Calculated properties

When the reaction [CH3O3S]* + HfCp(NMe2)3 → NMe2* + [CH3O3S]Hf(C5H5)(NMe2)2* (HfCp(NMe2)3 = (cyclopentadienyl)tris(dimethylamido)hafnium) at a full inhibitor layer of methanesulfonic acid (bound by MeSO3H + OH* → CH3SO3* + H2O; 4.2 per nm²) on a-HfO<sub>2</sub> with a surface OH coverage of 6.7 per nm² (simulation cell cross-section 1.19 nm²) is calculated with r2SCAN+rVV10 (remark: not checked against measurements; in the adsorbed product the ligand only bridges to the surface; one patch of a glass that a learned potential made; other bonds change too), the reaction energy to the adsorbed products, relative to the separated reactants is -0.30 eV.
When Cu on Ti's site in rutile TiO2 [P42/mnm] (charge -2, spin 1/2, about C2h symmetry, nucleus: O with 2 Ti at 1.82 to 1.91 Å and 1 Cu at 2.10 Å, 2.1 Å from the atom with the most spin, mean of 2 alike) is calculated with r2SCAN on HSE06 geometries, the eQV_zz/h at the ¹⁷O nucleus is -1.92 MHz and the net spin within the atom's Voronoi cell is 0.049 electrons.
We ran r²SCAN on a Zn atom (bonded to 4 O; to 5 O without the defect; 3.32 Å from the defect) at an O vacancy holding one H (charge +1; as H on metal; the missing O was bonded to 3 In and 1 Zn; nearest metals Zn at 2.2 Å, In at 2.2 Å, In at 2.3 Å, In at 2.3 Å and Zn at 3.4 Å) in In-Zn-O in the amorphous phase (In:Zn at. ratio 2:1) (remark: not checked against measurements; a learned potential made the glass; without the cell's charged background, about 0.2 eV higher per unit of positive charge; with the core hole its sign may differ) and found that its initial-state Zn 1s core-level binding energy shift relative to the Zn average in the defect-free film is 0.03 eV and its initial-state chemical shift of the Zn 1s XPS binding energy from the same atom's defect-free value is 0.24 eV.
We ran scalar-relativistic r2SCAN on a free pair of neutral neon and titanium atoms (lowest state found, φ defined by V(r) = (Z_1Z_2e²/4πε_0r)φ(r)) (remark: not checked against measurements) and found that its screening function χ at an internuclear separation of 0.125 Å is 0.430, its screening function χ at an internuclear separation of 0.15 Å is 0.376, its screening function χ at an internuclear separation of 0.2 Å is 0.289, its screening function χ at an internuclear separation of 0.25 Å is 0.225, its screening function χ at an internuclear separation of 0.3 Å is 0.180 and its screening function χ at an internuclear separation of 0.35 Å is 0.149.
We ran r²SCAN on the asymmetric (-1 -5 7)/(1 -7 5) grain boundary of C54 TiSi<sub>2</sub> with 30° misorientation (a < b < c setting) and found that its excess volume per unit area is 0.20 Å, its closest Si-Si approach is 2.24 Å, its minimum Si-Ti internuclear distance is 2.43 Å and its closest Ti-Ti approach is 3.06 Å.
We ran RPBE//rev-vdW-DF2 on SiBr(CH3)2 adsorbed on Mo(110) (remark: the same calculation in rev-vdW-DF2 missed its lab check; some starts fell apart, so it may be short-lived) and found that its formation energy referenced to gas-phase CH<sub>4</sub>, SiH<sub>4</sub>, HBr and H<sub>2</sub> is 1.23 eV.
When tantalum monoboride (TaB) [Cmcm] is calculated with rev-vdW-DF2, the nearest-neighbour B-B distance is 1.891 Å, the shortest boron-tantalum distance is 2.396 Å and the nearest-neighbour Ta-Ta distance is 2.910 Å.
We ran DFT-LDA on anatase TiO2 with 4 interstitial H and 1 Ti vacancy in 16 formula units (most stable of the configurations tested, unstressed P-4 structure, axes as in ideal anatase with a ≤ b) (remark: the same calculation in PBEsol on the r2SCAN+rVV10 structure missed its lab check) and found that its optical dielectric constant along the a axis is 6.65, its electronic dielectric constant ε<sub>∞</sub> along b is 6.65 and its clamped-ion dielectric constant in the c direction is 5.79.
We ran optB88-vdW//rev-vdW-DF2 on the reaction Hacac* → acac* + H* on Al/Sc-terminated Al3Sc(111) (Hacac: acetylacetone (enol), acac: acetylacetonate) (remark: not checked against measurements) and found that its Δ<sub>r</sub>E for separately adsorbed species is -1.21 eV.
When Cu substituting for Si at the Σ19 (331)[1-10] symmetric tilt grain boundary in diamond-cubic Si (charge 0, one solute atom per 0.97 nm²) is calculated with r²SCAN (remark: not checked against measurements), the ΔE<sub>seg</sub> for the most stable segregation site, bulk Si substitutional reference (negative = attractive) is -0.43 eV.
When the fourth transition state in the aqueous cleavage of the Si-O bond of SiF3-OSi(OH)3 (a cluster model of SiO2) by H2PO4⁻ (3 further explicit waters, etchant at 1 mol/L, associative path; at this point: H transfer) is calculated with B3LYP-D4/C-PCM, the distance between the central Si and the leaving O is 1.861 Å and the magnitude of the imaginary vibrational frequency is 503 cm⁻¹.
We ran PBEsol on HSE06 geometries on a vacant Ge site next to F in an interstitial position in zinc-blende SiGe (an ordered alloy, charge -2, spin 1/2, about Cs symmetry, nucleus: Ge with 3 Si at 2.39 to 2.45 Å, with the most spin, mean of 2 alike) and found that its net spin within the atom's Voronoi cell is 0.151 electrons.
When cerium-doped tetragonal-phase Hf<sub>0.5</sub>Zr<sub>0.5</sub>O<sub>2</sub> (P42/nmc), doping level 12.5% of cation sites (lattice-matched to the polar phase's (001) plane under -2% biaxial strain, own minimum-energy orientation, cation disorder from a single Hf<sub>14</sub>Zr<sub>14</sub>Ce<sub>4</sub>O<sub>64</sub> SQS) is calculated with GGA-PBEsol (remark: the same calculation in r2SCAN+rVV10 missed its lab check), the average clamped static dielectric constant is 51.4, the static ε<sub>r</sub> normal to the film (constant strain, C<sub>4</sub> axis along the film normal) is 22.3, the smallest principal component of the clamped static dielectric tensor is 22.3, the intermediate principal static dielectric constant at constant strain is 56.6 and the maximum principal value of the clamped static dielectric tensor (constant strain) is 75.4.
When Cu replacing Si at the (114)[1-10] STGB in C11b WSi<sub>2</sub> (replacing silicon 2.6 Å from the grain-boundary plane, one solute atom for every 0.82 nm²) is calculated with r²SCAN (remark: not checked against measurements), the segregation energy relative to a substitutional site in bulk WSi<sub>2</sub> (negative = favorable segregation) is -0.60 eV.
When the loss of one H atom from adsorbed CH<sub>2</sub>NCH to the Al/Ir-terminated IrAl(110) surface, leaving CHNCH* and H* is calculated with RPBE//rev-vdW-DF2 (remark: not checked against measurements), the Δ<sub>r</sub>E for separately adsorbed species is -0.34 eV.
When a C atom (bonded to 2 H at 1.08 to 1.09 Å and 2 C at 1.60 Å; bonded to the added H; 0.6 Å into the 4H-SiC from the interface at the Si face (0001) of 4H-SiC) at a regular C-C bond with added H (charge -1; 0.5 Å into the 4H-SiC from the interface at the Si face (0001) of 4H-SiC) in a stack of SiO<sub>2</sub> on the {0001} faces of 4H-SiC (structural model 4) is calculated with PBEsol ΔSCF on HSE06 geometries (remark: atoms' shifts narrowly missed their lab check; one small model of the interface; the named bond stays whole, and another breaks), the C 1s core-level shift (CLS) referenced to the same atom in the defect-free cell is -1.74 eV, the initial-state contribution to the C 1s core-level shift relative to the same atom without the defect is -1.97 eV and the screening part of the defect-induced C 1s core-level shift (same atom, with vs. without the defect) is 0.23 eV.
When C on B's site in cubic BAs [F-43m] (neutral, 1 unpaired electron, 1e20 defects/cm³) is calculated with HSE06 (partly with r2SCAN force constants) + T-matrix and Boltzmann transport (remark: the same calculation in r2SCAN missed its lab check; leaves out scattering by the defect's spin or reorientation; rough, as its electronic state depends on the k-points; the force constants are rough), the average rate of phonon scattering by defects at 1.5 THz from bond-stiffness changes alone is 0.12 ns⁻¹, the average rate of phonon scattering by defects at 2 THz from bond-stiffness changes alone is 0.41 ns⁻¹, the average rate of phonon scattering by defects at 3 THz from bond-stiffness changes alone is 2.7 ns⁻¹, the average rate of phonon scattering by defects at 4 THz from bond-stiffness changes alone is 14 ns⁻¹, the average rate of phonon scattering by defects at 6 THz from bond-stiffness changes alone is 33 ns⁻¹ and the average rate of phonon scattering by defects at 8 THz from bond-stiffness changes alone is 32 ns⁻¹.
When an O atom (bonded to 1 Ga and 2 Zn; 3.81 Å from the defect) at an O vacancy holding one H (charge +1; as H on metal; the missing O was bonded to 1 In, 1 Ga and 2 Zn; nearest metals Ga at 1.9 Å, Zn at 2.0 Å, Zn at 2.4 Å, In at 2.8 Å and Zn at 3.6 Å) in amorphous 1:3:6 indium-gallium-zinc oxide is calculated with r²SCAN (remark: not checked against measurements; a learned potential made the glass; without the cell's charged background, about 0.2 eV higher per unit of positive charge; with the core hole its sign may differ), the initial-state O 1s core-level binding energy shift relative to the O average in the defect-free film is 0.37 eV and the initial-state chemical shift of the O 1s XPS binding energy from the same atom's defect-free value is 0.03 eV.
We ran rev-vdW-DF2 on NH on Ir(211) (cell cross-section 1.09 nm^2) (remark: at best metastable in rev-vdW-DF2) and found that its Φ at 12.8 adsorbates per nm² is 3.66 eV and its mean net charge per adsorbate from Bader analysis, coverage 12.8 per nm² is -0.54 e.
We ran r2SCAN+rVV10 on an m-Hf<sub>0.5</sub>Zr<sub>0.5</sub>O<sub>2</sub> (-111) slab in vacuum (P21/c, 5 cation layers) (layered Hf/Zr ordering, 4 adsorbed HF per face, 44 Å² surface cell) (remark: not checked against measurements; sensitive to the arrangement of H) and found that its size of the vacuum-level shift from one face to the other is 0.10 eV and its change in ionization potential relative to the bare film (from the bulk VBM, averaged over both surfaces) is -0.48 eV.
When the initial uptake of HfCl4 after the inhibitor butanoic acid (100 Pa; a layer with a one-molecule gap in each cell wherever it stays) on clean (110) surface of tungsten in comparison with amorphous SiO<sub>2</sub> bearing 4.1 OH per square nanometer (precursor pressure at the surface 10 Pa) is calculated with transition-state theory on optB88-vdW//r2SCAN+rVV10 (no better than guessing on published processes) (remark: r2SCAN+rVV10 missed its lab check on sticking probabilities; first steps on ideal surfaces, not a film's selectivity; one patch of a glass that a learned potential made; the slab has a lower form; this approach missed its lab check on selectivity; uptake on SiO2 is rough; uptake on W(110) is rough), the log10 of the W(110)/SiO<sub>2</sub> uptake rate ratio at 150 °C is 0.0, the log10 of the W(110)/SiO<sub>2</sub> uptake rate ratio at 250 °C is 0.0 and the log10 of the W(110)/SiO<sub>2</sub> uptake rate ratio at 350 °C is -0.5.
When an isolated pair of neutral Li and Tl atoms (lowest electronic state found, the interaction energy over the bare nuclei's repulsion) is calculated with scalar-relativistic r2SCAN (remark: not checked against measurements; lacks spin-orbit coupling, which matters here), the screening function χ at an internuclear separation of 2.2 Å is -0.000150 and the screening function χ at an internuclear separation of 2.4 Å is -0.000410.
We ran PBEsol on r2SCAN+rVV10 geometries on La substituting for Ba at the 180° domain wall on (100) in tetragonal BaTiO<sub>3</sub> (a, b lattice-matched to SrTiO<sub>3</sub>, defect charge +1 e, position (0, 0, 0) in fractions of the non-polar parent unit cell, 1 defect/65 Å² of domain wall) (remark: not checked against measurements; the defect partly reverses its neighbours; uncorrected for its images' field, which can attract the wall) and found that its binding energy between defect and domain wall, E<sub>b</sub> > 0 for attraction is 0.000 eV and its magnitude of the defect energy difference between the two domains is 0.000 eV.
We ran RPBE + transition-state theory with r2SCAN vibrations on Ni<sub>5</sub>Al<sub>3</sub> [Cmmm] (stoichiometric, a < b) (remark: the same calculation in r2SCAN missed its lab check on diffusion in compounds; a lower path may exist) and found that its diffusion activation energy Q of Al along [100] for net transport, not tracer diffusion, at 300 °C is 3.29 eV, its base-10 logarithm of the net-transport diffusion coefficient of aluminum along [100], as distinct from its tracer value, in cm²/s at 100 °C is -44.8, its base-10 logarithm of the net-transport diffusion coefficient of aluminum along [100], as distinct from its tracer value, in cm²/s at 300 °C is -29.3 and its base-10 logarithm of the net-transport diffusion coefficient of aluminum along [100], as distinct from its tracer value, in cm²/s at 400 °C is -25.0.
We ran HSE on La<sub>5</sub>Ni<sub>2</sub>Al<sub>3</sub> [Cmcm] (r2SCAN-relaxed structure, b < c < a) and found that its ρλ along the a axis at constant λ is 29.5 ×10⁻¹⁶ Ω m², its resistivity–mean free path product for transport along b, constant-λ approximation is 35.4 ×10⁻¹⁶ Ω m², its ρ₀λ product along c (constant mean free path approximation) is 24.1 ×10⁻¹⁶ Ω m² and its ρ<sub>0λ</sub> from the directionally averaged conductivity in the constant-mean-free-path approximation is 29.0 ×10⁻¹⁶ Ω m².
We ran r2SCAN+rVV10 on substitutional bismuth at the Hf site in the 180° polarization domain wall lying on (010) in Pca2_1 Hf<sub>0.5</sub>Zr<sub>0.5</sub>O<sub>2</sub> (opposite sign of tetragonal distortion in the two domains, no polar-layer offset, local Pbca structure, cations layered along [001], defect of charge -1 at fractional coordinates (0, 0, 0) of the paraelectric parent, wall area 53 Å² per defect, oxygen crosses the cation plane as the wall moves) (remark: not checked against measurements) and found that its domain-wall motion barrier without the defect, for the same wall area is 0.743 eV.
We ran r2SCAN+rVV10 on the reaction O-AlCl2* + OH → O-AlCl(OH)* + Cl (ligand's substitution by a radical; following O-H* + AlCl3 → O-AlCl2* + HCl; the grafted Al is bonded to one O and one OH of the surface) on α-cristobalite SiO2(101) with 4.9 single silanols per nm² (1.63 nm² cell) and found that its ZPE correction to the TS energy (relative to separated reactants) is 0.12 eV and its ΔZPVE from isolated reactants to isolated products is 0.11 eV.
We ran HSE06 (partly with r2SCAN force constants) + T-matrix and Boltzmann transport on Sb on Be's site in wurtzite BeO [P63mc] (charge +1, no free-carrier scattering, 1e20 defects/cm³, averaged over directions) (remark: the same calculation in r2SCAN missed its lab check on dopants that give free carriers) and found that its LTC at 300 K with the defect modelled solely by its mass difference ΔM is 191 W/(m·K).
When (CH<sub>3</sub>)<sub>3</sub>CNH<sub>2</sub>* decomposition to CH<sub>3</sub>C(CH<sub>2</sub>)(CH<sub>3</sub>)NH<sub>2</sub>* + H* over Ru(0001) in the presence of coadsorbed ethylcyclopentadienyl (EtCp) at 1.9 nm⁻² (cell cross-section 1.59 nm^2) is calculated with RPBE//rev-vdW-DF2 (remark: any barrier to entering the layer is left out), the energy of the activated complex relative to the reactant in the gas phase is 1.08 eV.
We ran ωB97M-V/SMD//B3LYP-D4 on aq. H<sub>2</sub>O<sub>2</sub> oxidation of GeH<sub>2</sub>(OH)-SnH<sub>3</sub> (Ge-Sn bond, GeSn cluster model) (etchant conc. 1 M, single-step oxidation, 3 added explicit H₂O) (remark: this method missed its lab check; B3LYP-D4 and ωB97M-V disagree, so the saddle may be misplaced; probably too high, as this functional overestimates saddles with a long O-O bond) and found that its overall free-energy barrier ΔG‡ (25 °C, largest climb from the reactants or any earlier minimum) is 153.1 kJ/mol, its per-bond log10 TST rate (rate in s⁻¹) for 1 M etchant at T = 25 °C is -14.0 and its log10 of the dilute-limit bimolecular TST rate constant per bond in M⁻¹ s⁻¹ at 25 °C is -14.0.
We ran LC-ωPBE-D3(BJ)/SMD//B3LYP-D4 on ZrO<sub>2</sub> etching in water (cluster Zr(OH)<sub>3</sub>-OZr(OH)<sub>3</sub>, Zr-O bond broken by 2 HF) (microsolvated by 3 additional H2O, c(preassociated etchant) = 1 mol/L, entering ligand first adds to the metal center) (remark: this method missed its lab check; includes the metal's uptake of water; the metal may hold too few waters; forms with a further bridge, which can be much lower, were left out) and found that its G<sub>rel</sub> of intermediate 3 (bond intact, new non-H2O ligand on metal, zero at separated reactants, 25 °C) is -133.9 kJ/mol, its Gibbs free energy of the fourth transition state (Zr-O bond cleavage) relative to the separated reactants at 25 °C is -128.2 kJ/mol and its G<sub>rel</sub> of the product complex (25 °C, reference: infinitely separated reactants) is -134.4 kJ/mol.
When a stack of SiO2 on Si0.75Ge0.25(001) strained to Si (interface-1) is calculated with r²SCAN (remark: one small model of the interface; the alloy is an ordered stand-in; the same calculation in HSE06 missed its lab check), the VBO, Si<sub>0.75</sub>Ge<sub>0.25</sub> relative to a-SiO<sub>2</sub>, E<sub>v</sub>(Si<sub>0.75</sub>Ge<sub>0.25</sub>) − E<sub>v</sub>(a-SiO<sub>2</sub>) is 3.15 eV and the E<sub>CBM</sub>(a-SiO<sub>2</sub>) − E<sub>CBM</sub>(Si<sub>0.75</sub>Ge<sub>0.25</sub>) is 2.64 eV.